{"compound": "Sb4Se5S", "system": "sheet", "method": "GGA-PBEsol", "average nearest-neighbor distance ⟨dNN⟩ [Å]": 2.608, "distance between the outermost atomic planes [Å]": 6.862, "lattice parameter a [Å]": 3.913, "cell parameter along the b axis [Å]": 14.11, "average nearest-neighbor distance for sulfur atoms [Å]": 2.494, "average nearest-neighbor distance for selenium atoms [Å]": 2.643}
{"compound": "Si5GeAs3P3", "system": "2D sheet", "method": "GGA-PBE", "average nearest-neighbor distance ⟨dNN⟩ [Å]": 2.329, "distance between the outermost atomic planes [Å]": 4.882, "lattice parameter a [Å]": 3.631, "cell parameter along the b axis [Å]": 21.07, "mean nearest-neighbour (NN) distance of germanium for a coordination number of 4 [Å]": 2.419, "mean nearest-neighbour (NN) distance of silicon for a coordination number of 4 [Å]": 2.356}